Q: What does harmonic transition-state theory on r2SCAN+rVV10//rev-vdW-DF2 give for the reaction RuF* + H* → Ru* + HF* on Ru(0001) (remark: the same calculation in rev-vdW-DF2 missed its lab check on barriers; the saddle is only one stage's, and another may be higher; DFT didn't follow the whole path)?
A: The log10 of the forward reaction rate per site in s⁻¹ at unit coverages and 200 °C is -3.9, the log10 of the forward reaction rate per site in s⁻¹ at unit coverages and 300 °C is -0.8, the log10 of the forward reaction rate per site in s⁻¹ at unit coverages and 400 °C is 1.4 and the log10 of the reverse rate coefficient in s⁻¹ per surface site at 300 °C, for unit coverages of the reacting species is 12.5.

Task: estimate the harmonic transition-state theory on rev-vdW-DF2 result for H abstraction from CH3OH* to give CH2OH* and H* on Mo(110) bearing 1.7 PhEt per nm² (1.75 nm² cell, PhEt: ethylbenzene) (remark: this method missed its lab check on clean surfaces' barriers; the search may have missed a lower arrangement of the layer).
Answer: log10 kf(200 °C) in s⁻¹ 6.9, log10 kf(300 °C) in s⁻¹ 7.8, log10 kf(400 °C) in s⁻¹ 8.4 and log10 of the reverse rate coefficient in s⁻¹ per surface site at 300 °C, for unit coverages of the reacting species 1.9